CaSr₂P₂ (Cmc2₁, No. 36) by r2SCAN + spin-orbit coupling → Seebeck coefficient at zero doping and T = 900 K -458 μV K⁻¹
ZnCaGeO₄ (Cmcm, No. 63) by r²SCAN → upper limit of the phonon spectrum 808 cm^-1, ωLO,max at Γ 808 cm^-1, average phonon frequency ⟨ω⟩ 359 cm^-1, Debye temperature θD from the average phonon frequency 688 K, widest gap in the phonon density of states 95 cm^-1, zero-point energy (ZPE) 66.7 meV per atom